Calculated properties

When Ba2SrGaO [P4/mmm] is calculated with DFT-HSE06, the bulk elastic modulus is 35 GPa.

We ran DFT-r2SCAN on Mn4Pd8MgZnBi2 [C2/m] and found that its bulk elastic modulus is 113 GPa.

When ordered ZrAs0.25P0.75 [Pm-3m] is calculated with DFT-r2SCAN, the bulk elastic modulus is 138 GPa.

We ran PET-OMat-S (machine-learned potential) on NiSeTe [P213] and found that its bulk elastic modulus is 78 GPa.

We ran PET-OMat-S (machine-learned potential) on Hg4MnSe4Te [I-4] and found that its bulk elastic modulus is 41 GPa.

We ran MACE-MPA-0 (machine-learned potential) on Sc2Ni9Ga [P4/mmm] and found that its bulk elastic modulus is 157 GPa.

We ran PET-OMat-S (machine-learned potential) on ZrFeCoIn [F-43m] and found that its bulk elastic modulus is 142 GPa.

We ran DFT-PBEsol on ordered In0.8Al0.2As0.8Sb0.2 [Imm2] and found that its bulk elastic modulus is 55 GPa.

We ran PET-OMat-S (machine-learned potential) on PbSn2HgSe4 [Imma] (Imma order with 62% unlike pairs) and found that its bulk elastic modulus is 48 GPa.

We ran DFT-PBEsol on TiNbRh6Tl4 [Cmmm] and found that its bulk elastic modulus is 152 GPa.

We ran SevenNet-l3i5 (machine-learned potential) on Li3MgPd4Zn4 [Cm] and found that its bulk elastic modulus is 93 GPa.

We ran rVV10 on As4Te2S [R-3m] and found that its bulk elastic modulus is 41 GPa.